PtNiCuRu [Imm2] by rVV10 (remark: doubtful: it includes the strain energy of another functional's geometry) → energy of mixing from PtNiCu2 and PtNiRu2 in the P4mm structure 123.6 meV/atom